| Compound | Space group | Case | Functional | Remark | Result |
|---|---|---|---|---|---|
| tetragonal lithium silver antimonide (LiAgSb2) | No. 129 | - | PBEsol | doubtful | electronic density of states near the Fermi level (within about 0.2 eV) 0.424 states/eV per atom |
| AgLi | I41/amd | on the lattice of AgAl | PBEsol | - | electronic density of states near the Fermi level (within about 0.2 eV) 0.329 states/eV per atom; average vF 8.672 10⁵ m/s |
| hexagonal B2Ti | - | (0001)-plane biaxial strain: +2%, cell clamped out of plane | PBE | - | electronic density of states near the Fermi level (within about 0.2 eV) 0.138 states/eV per atom; free-carrier plasma energy averaged over all directions 3.259 eV; unscreened plasma energy in the basal plane 3.325 eV; Drude ħω_p (c-axis component) 3.122 eV; mean ρ0 × λ over crystal directions 26.09 10⁻¹⁶ Ω m²; ρλ perpendicular to the c-axis 24.92 10⁻¹⁶ Ω m² |
| hexagonal Be | No. 194 | under 5 GPa | LDA | - | electronic density of states near the Fermi level (within about 0.2 eV) 0.058 states/eV per atom; free-carrier plasma energy averaged over all directions 5.701 eV; unscreened plasma energy in the basal plane 6.107 eV; Drude ħω_p (c-axis component) 4.787 eV; mean ρ0 × λ over crystal directions 19.11 10⁻¹⁶ Ω m²; ρλ perpendicular to the c-axis 17.01 10⁻¹⁶ Ω m² |